First-principles data

With HSE06, we obtain for a C dangling bond (backed by three Si) near the interface of SiO2 on the polar faces of 4H-SiC (model 2) (1.0 Å into the 4H-SiC from interface 2, the C face, (000-1), of 4H-SiC against SiO2) (remark: one site in one model; shallow levels aren't counted) a stable charge with the Fermi level at the VBM of 4H-SiC of 0.00 e and a stable charge with the Fermi level at the CBM of 4H-SiC of -1 e.